| Formula | Case | Theory | Result |
|---|---|---|---|
| gaseous Al(SH)2 | name: bis(sulfanyl)aluminium | ωB97X-D3(BJ) | centre-to-ligand Al–S distance 2.188 angstrom; S–Al–S angle 114 ° |
| gaseous Al(SH)3⁻ | doublet, anion of: tris(sulfanyl)aluminium | ωB97X-D3(BJ) | centre-to-ligand Al–S distance 2.277 angstrom; smallest S–Al–S bond angle 103 °; maximum bond angle θ(S-Al-S) 111 ° |